DFT results

According to r²SCAN+rVV10, an isolated slab with 8 metal-atom layers built from bulk P42/nmc HfO2 in the (112) orientation (3.6 × 3.6 × 5.2 Å cell setting, surface peroxide formed by adding 1 O per face per 36 Å² cell) (remark: not checked against measurements) has a layer-averaged cation Bader charge (cation layer 7, numbered from the side with the higher vacuum level) of 2.64 e and a layer-averaged cation Bader charge (cation layer 8, numbered from the side with the higher vacuum level) of 2.61 e.